DFT results

According to vdW-DF-C09, Cl incorporated on the Te sublattice in kesterite-type Cu₂ZnGeTe₄ (1 out of 16) (remark: doubtful: it includes the strain energy of another functional's geometry) has a ΔE_sub of -0.83 eV.

According to DFT (LDA), Au incorporated on the Ru sublattice in scandium ruthenium silver carbide Sc₂RuAgC in P4/mmm (1 out of 6) (remark: doubtful: it includes the strain energy of another functional's geometry) has a ΔE_sub of 0.52 eV.